Simulation summary

We ran HSE06 on titanium replacing hafnium neighboring phosphorus replacing silicon (Ti_Hf–P_Si) in zircon-type hafnium(IV) silicate (charge -3, spin 1, about C1 symmetry, nucleus: Ti with 7 O at 2.10 to 2.44 Å, part of the defect and with the most spin) (remark: transition-metal guests' couplings missed their lab check; much of the isotropic part may be the PAW potential's error; the orbital term is left out, and may be large) and found that its principal value of A(⁴⁷Ti) with the smallest magnitude is 31.9 MHz, its intermediate-magnitude principal value of the ⁴⁷Ti hyperfine tensor is 44.9 MHz, its ⁴⁷Ti principal hyperfine coupling constant (largest in magnitude) is 47.3 MHz and its core-polarization contribution to the ⁴⁷Ti isotropic hyperfine coupling is 54.2 MHz.
We ran HSE06 on titanium replacing magnesium neighboring aluminum replacing magnesium (Ti_Mg–Al_Mg) in rock salt magnesium monoxide (charge +1, spin 1, about C2v symmetry, nucleus: Ti with 6 O at 2.14 to 2.17 Å, part of the defect and with the most spin) (remark: transition-metal guests' couplings missed their lab check; much of the isotropic part may be the PAW potential's error; the orbital term is left out, and may be large) and found that its principal value of A(⁴⁷Ti) with the smallest magnitude is 25.9 MHz, its intermediate-magnitude principal value of the ⁴⁷Ti hyperfine tensor is 43.0 MHz, its ⁴⁷Ti principal hyperfine coupling constant (largest in magnitude) is 45.3 MHz and its core-polarization contribution to the ⁴⁷Ti isotropic hyperfine coupling is 50.4 MHz.
We ran HSE06 on zirconium replacing hafnium neighboring titanium replacing hafnium (Zr_Hf–Ti_Hf) in monoclinic hafnium(IV) oxide (charge -1, spin 1/2, about C1 symmetry, nucleus: Ti with 7 O at 2.03 to 2.32 Å, part of the defect and with the most spin) (remark: transition-metal guests' couplings missed their lab check; much of the isotropic part may be the PAW potential's error; the orbital term is left out, and may be large) and found that its principal value of A(⁴⁷Ti) with the smallest magnitude is 15.8 MHz, its intermediate-magnitude principal value of the ⁴⁷Ti hyperfine tensor is 37.1 MHz, its ⁴⁷Ti principal hyperfine coupling constant (largest in magnitude) is 77.6 MHz and its core-polarization contribution to the ⁴⁷Ti isotropic hyperfine coupling is 61.5 MHz.
When fluorine replacing oxygen neighboring aluminum replacing titanium (F_O–Al_Ti) in rutile titanium(IV) oxide (charge +1, spin 1/2, about C1 symmetry, nucleus: Ti with 6 O at 1.86 to 2.16 Å, 2.16 Å from the atom with the most spin) is calculated with HSE06, the principal value of A(⁴⁷Ti) with the smallest magnitude is 2.58 MHz, the intermediate-magnitude principal value of the ⁴⁷Ti hyperfine tensor is 2.92 MHz, the ⁴⁷Ti principal hyperfine coupling constant (largest in magnitude) is 3.16 MHz and the core-polarization contribution to the ⁴⁷Ti isotropic hyperfine coupling is -0.92 MHz.
When Hg on Ti's site in tetragonal SrTiO3 in I4/mcm (charge -1, spin 1/2, about C1 symmetry, nucleus: Ti with 6 O at 1.87 to 2.08 Å, 3.93 Å from the atom with the most spin) is calculated with HSE06 (remark: this charge is never the stable one; some of the distortion may be the host's own), the principal value of A(⁴⁷Ti) with the smallest magnitude is -5.49 MHz, the intermediate-magnitude principal value of the ⁴⁷Ti hyperfine tensor is -5.65 MHz, the ⁴⁷Ti principal hyperfine coupling constant (largest in magnitude) is -10.4 MHz and the core-polarization contribution to the ⁴⁷Ti isotropic hyperfine coupling is 0.62 MHz.
We ran HSE06 on Mg on Al's site next to Ti on Al's site in wurtzite AlN in P63mc (charge +1, spin 1/2, about Cs symmetry, nucleus: Ti with 4 N at 1.88 to 1.93 Å, part of the defect, 4.99 Å from the atom with the most spin) (remark: transition-metal guests' couplings missed their lab check) and found that its principal value of A(⁴⁷Ti) with the smallest magnitude is -0.62 MHz, its intermediate-magnitude principal value of the ⁴⁷Ti hyperfine tensor is -0.63 MHz, its ⁴⁷Ti principal hyperfine coupling constant (largest in magnitude) is -0.97 MHz and its core-polarization contribution to the ⁴⁷Ti isotropic hyperfine coupling is 0.06 MHz.